Simulation summary

[r2SCAN] Ti6FeCo3Zn2 in I4mm (remark: doubtful): net magnetic moment μ = 0.24 μB per atom
[r2SCAN] PdNi4Cu4 in I4/mmm, (001) face, 5.3 Å thick: net magnetic moment μ = 0.33 μB per atom
[AM05] LaPtNi4 in Cmmm: net magnetic moment μ = 0.16 μB per atom
[TASK] Ta2VO6 in P-31m, (11-20) face, 5.2 Å thick: net magnetic moment μ = 0.33 μB per atom
[HSE06] FePt8, (100) film, roughly 8 Å in thickness, a {110} face of the cubic parent, outermost platinum substituted with silver: net magnetic moment μ = 0.54 μB per atom
[BEEF-vdW] CoRhNi2Cu3 in P21/m: net magnetic moment μ = 0.48 μB per atom
[HSE12s] KRbCo4Se4 in Cmmm: net magnetic moment μ = 1.00 μB per atom
[r²SCANh] Rb2MgCrH6 in P-3m1: net magnetic moment μ = 0.20 μB per atom
[PBEsol] K2MnGeF6 in R-3, (10-10) surface, 3.5 Å film: net magnetic moment μ = 0.50 μB per atom
[GAM] PrSF in P4/nmm, (100) face, 3.9 Å thick: net magnetic moment μ = 0.67 μB per atom
[LDA+SOC] CoPdNi in C2/m, (100) face, 5.3 Å thick: net magnetic moment μ = 0.97 μB per atom
[rVV10] MnS2 in R-3m: net magnetic moment μ = 0.99 μB per atom
[PBEsol] Pu4Bi3Sb in Pm-3m: net magnetic moment μ = 2.53 μB per atom
[vdW-DF-cx] RuFeIrSi in F-43m: net magnetic moment μ = 1.03 μB per atom
[BLYP+SOC] Fe2CoPd3 in P4/mmm: net magnetic moment μ = 1.45 μB per atom
[r2SCAN] Os2AlInO8 in P-1: net magnetic moment μ = 0.15 μB per atom